* F on O's site in amorphous In-Ga-Zn oxide (In:Ga:Zn = 1:1:2): DFT (r2SCAN) (remark: a learned potential made the glass; not checked against measurements) site-to-site standard deviation of the oxygen vacancy filling energy (from ½F₂, charge 0 → +1, E_F at the conduction band minimum) 0.31 eV